First-principles data

An O atom (bonded to 2 In and 1 Ga at 1.81 to 2.13 Å) in amorphous indium-gallium oxide (1:1 In:Ga) (pristine structure from quench run 8) was studied in r2SCAN meta-GGA (remark: such values missed their lab check; a learned potential made the glass), where its ¹⁷O quadrupole coupling C_Q (eQV_zz/h) equals 5.73 MHz and its quadrupolar asymmetry parameter η_Q equals 0.29.
Within optB86b-vdW on r²SCAN geometries, Cr interstitial migration in hexagonal V₂AlC (#194) is found to have a transition-state chromium magnetic moment of 0 μB.
Within PBEsol ΔSCF on r²SCAN+rVV10 geometries, an F atom (in F5Mo; bonded to Mo, and to In of the surface; F-Mo 1.95 Å, F-surface In 2.23 Å) of reacted MoF6 (split into F5MoO (with O from the slab, on In) and F (on In)) on surface-fluorinated bixbyite In₂O₃(111) (3.4 F_br/nm²) (0.56 nm⁻² coverage) (remark: its lab check passed, but had no case like this; other products may be lower) is found to have a binding energy E_b of the fluorine 1s level with respect to the vacuum level of the surface without adsorbates (calibrated to one measured line) of 691.19 eV.
Within HSE06 hybrid DFT, wurtzite ZnO containing 16.7 at.% manganese relative to total cations (zero pressure, one Zn₄₀Mn₈O₄₈ SQS) (remark: not checked against measurements) is found to have a lattice parameter a of 3.274 Å and a cell length c of 5.249 Å.
Within ωB97M-V//r²SCAN+rVV10, O₂ adsorbed on GaN(101̄0) with one NH₂ on each top Ga and one H on each top N (molecular adsorption, coverage 1.01 nm⁻²) (remark: not checked against measurements) is found to have an adsorption energy E_ads (negative = exothermic) of -0.13 eV.
An O atom (bonded to 4 In at 2.15 to 2.33 Å) in amorphous indium-gallium oxide (3:1 In:Ga) (pristine structure from quench run 7) was studied in r2SCAN meta-GGA (remark: such values missed their lab check; a learned potential made the glass; the sign means little, as η is near 1), where its ¹⁷O quadrupole coupling C_Q (eQV_zz/h) equals 1.62 MHz and its quadrupolar asymmetry parameter η_Q equals 0.95.
Within r²SCAN+rVV10//rev-vdW-DF2, CHOH/Mo(321) with 1.8 acac nm⁻² preadsorbed (1.67 nm² cell, acac: acetylacetonate) (remark: the same calculation in rev-vdW-DF2 missed its lab check on clean surfaces; the layer has a lower arrangement that the search missed; the clean surface's cell may differ in width) is found to have a change in adsorbate binding energy from the clean surface (positive = weakened, negative = strengthened) of 0.00 eV.
a normal Al-O bond in the near-interface region of Al₂O₃ on As-terminated GaAs(001) (2.7 Å into the amorphous Al2O3 from interface 1, the upper As-terminated (001) face of GaAs against Al2O3, total charge 0, reaction: Al-O + H2 → Al-H + H-O) was studied in RPBE + transition-state theory with a kT/h prefactor (remark: one path at one site in one model; the bonds that change differ from those named; not checked against measurements), where its order of magnitude, log10(k/s⁻¹), of the forward rate with zero-point vibrational energy correction at 125 °C equals -1.7, its order of magnitude, log10(k/s⁻¹), of the forward rate with zero-point vibrational energy correction at 400 °C equals 4.5, its log10 of the ZPE-corrected reverse rate constant in s⁻¹ at 125 °C equals 6.6 and its log10 of the ZPE-corrected reverse rate constant in s⁻¹ at 400 °C equals 9.4.
The Ga_Mg–Li_Mg complex in MgO (-1 charge state, S = 1/2, near-C2v symmetry) was studied in DD-PBE0 on HSE06 geometries (remark: this charge is never the stable one), where its N↑ − N↓ summed over all Ga atoms equals 0.41 electrons, its N↑ − N↓ summed over all Li atoms equals 0.00 electrons, its N↑ − N↓ summed over all Mg atoms equals 0.08 electrons and its N↑ − N↓ summed over all O atoms equals 0.51 electrons.
Al transport along the Σ7 symmetric tilt grain boundary of fcc Rh (boundary plane (321), tilt axis [1̄11]) was studied in RPBE (remark: the same calculation in r2SCAN missed its lab check), where its E_segr vs the solute in its ground-state site in bulk Rh (<0 = bound) equals -0.14 eV.
Within DD-PBE0 on HSE06 geometries, the Sc_Al–Va_Al complex in AlN (charge -2, spin 1/2, about C1 symmetry, nucleus: Al with 4 N at 1.86 to 1.89 Å, 1.89 Å from the atom with the most spin) (remark: the isotropic part lacks core polarization) is found to have a ²⁷Al isotropic hyperfine coupling constant of -25.5 MHz and an axial part b of the aluminum-27 hyperfine interaction (A∥ = A_iso + 2b) of 1.28 MHz.
Within harmonic transition-state theory on RPBE//rev-vdW-DF2, the dissociation of adsorbed N₂H₄ into NH₂NH* and H* on Ir(111) bearing 1.9 hexafluoroacetylacetonate per nm² (1.61 nm² cell, hfac: hexafluoroacetylacetonate) (remark: the barrier may be too high, as the path starts above the reactants' lowest state; any barrier to entering the layer is left out) is found to have a common logarithm of the reaction probability per surface collision from the gas phase at 300 °C, layer blocking not included of -4.9.
An O atom (bonded to 2 Ga and 1 Zn; 2.83 Å from the defect) at an O vacancy holding one H (charge -1; as H on metal; the missing O was bonded to 1 Ga and 3 Zn; nearest metals Zn at 1.8 Å, Zn at 1.9 Å, Zn at 1.9 Å, Ga at 2.3 Å and Zn at 3.2 Å) in amorphous gallium-zinc oxide (1:2 Ga:Zn) was studied in HSE06 on r²SCAN geometries (remark: such values missed their lab check; a learned potential made the glass; metals trap two of the electrons, and in HSE06 such forms are almost never as stable as charge +1), where its ¹⁷O quadrupole coupling C_Q (eQV_zz/h) equals 5.12 MHz.
A Ga atom (bonded to 4 O; 3.65 Å from the defect) at interstitial H (charge -1; as a hydroxyl; nearest metals Ga at 2.3 Å, Zn at 2.4 Å, Zn at 2.5 Å, Zn at 2.6 Å and In at 2.6 Å) in a-InGaZnO₄ obtained at a quenching rate of 3 K ps⁻¹ was studied in LAK on r²SCAN geometries (remark: such values missed their lab check; a learned potential made the glass; it may ionize in a larger cell; metals trap two of the electrons, and in HSE06 such forms are almost never as stable as charge +1), where its ⁷¹Ga C_Q equals 10.9 MHz.
Ge_Ga at the Ga core of the 30° Shockley partial dislocation in cubic GaAs (#216) (Burgers vector 1/6⟨112⟩, line along ⟨110⟩, glide plane (111), core structure: glide set, with its core atoms paired along the line, one defect per 16.0 Å of line) was studied in HSE06 on r²SCAN geometries (remark: the same calculation in r2SCAN missed its lab check in Si; includes the potential of a charged line, which depends on the cell), where its defect–dislocation interaction energy at defect charge q = +1, with attraction counted as positive equals 0.78 eV.
Within ωB97X-D3(BJ), the gas-phase abstraction Ir(acac)(cod) + CH3 → Ir(CH3C(O)CHC(CH2)O)(cod) + CH4 (acac: acetylacetonate, cod: 1,5-cyclooctadiene) is found to have a doublet TS entropy relative to isolated reactants (T = 298 K, p = 1 bar) of -126.6 J/(mol K) and a ZPE(TS) − ΣZPE(isolated reactants) for the doublet path of -2.5 kJ/mol.